First-principles data

## P on C's site near the interface of SiO2 on 4H-SiC(11-20), 2.1 Å into the 4H-SiC from interface 1
r²SCAN results
remark: one site in one model; shallow levels aren't counted
stable charge with the Fermi level at the VBM of 4H-SiC: 1 e
stable charge with the Fermi level at the CBM of 4H-SiC: -1 e